DFT (PBEsol) predicts that VK2FCl4 (P4/mmm, no. 123) has an optical reflectivity at a wavelength of 589 nm of 8.668 %, a real refractive index (589 nm) of 1.833, a 589 nm extinction coefficient of 0.036, a real refractive index (193 nm) of 1.649 and a 193 nm extinction coefficient of 0.435. r2SCAN meta-GGA predicts that HfTi3N2 (P4mm) (+1.5% uniaxial strain along [001]) has an electronic DOS in a window of about ±0.2 eV centered on the Fermi energy of 0.453 states/eV per atom, a strain energy Es of 2.043 meV/atom and a uniaxial normal stress (compression negative) of 3.236 GPa. HSE06 hybrid DFT predicts that CdPb4S2Se3 (R3m, no. 160) (4 GPa) has a computed bandgap of 0.71 eV. rMS-RPBEl predicts that Cs2FeBrF6 (I4/mmm) (+2.4% uniaxial strain along [110], other dimensions held) has a largest on-site spin moment of 2.762 Bohr magnetons. MS-PBEl predicts that hafnium tin telluride (Hf2Sn3Te10) (C2/m, no. 12) (remark: doubtful: it includes the strain energy of another functional's geometry) has a ΔEf of -0.36 eV per atom. DFT (PBEsol) gives thallium gold cadmium sulfide (TlAuCdS2) (P2/c, no. 13) a CBM effective mass of 0.34 mₑ. r2SCAN meta-GGA gives the Nb-Ni compound NbNi (Pmma, no. 51) (uniaxial [001] strain of -1.2%) a distance from Ni to its farthest first-shell neighbor of 2.827 Å and a mean strain normal to the load axis of 0.436 %. vdW-DF-cx predicts that the Sr-Ni-Pb compound SrNiPb2 (Cmcm, no. 63) (1.5 GPa) has a computed bandgap of 0.00 eV.